Calculated properties

When a B_i^{×} center in MoAs2 (space group I4/mmm) (27-site supercell, μ_As at the As-rich limit) is calculated with PET-OMat-S (machine-learned potential) (remark: doubtful: it includes the strain energy of another functional's geometry), the formation enthalpy is 3.71 eV.
When a Vac_Sb^{×} center in BSbO4 (space group I-4) (vs. pure elements, 24 atoms/cell) is calculated with LDA (remark: doubtful: it includes the strain energy of another functional's geometry), the formation enthalpy is 11.97 eV.